[MACE-MPA-0 (machine-learned potential)] hexagonal Ru3Si2VZr3 in P-62m, (10-10) surface plane, d_slab = 17.2 Å: surface energy = 2.37 J/m²